First-principles data

compound; space group; system; method; result
rhombohedral CaY₇Ag₂Si₆As₄; R3m, No. 160; (202̄5) face; r2SCAN meta-GGA; specific surface energy 0.93 J/m²
trigonal CsCuMo₂O₈; P3̄, No. 147; -; r²SCAN+U; cell volume per atom 17.3 Å³/atom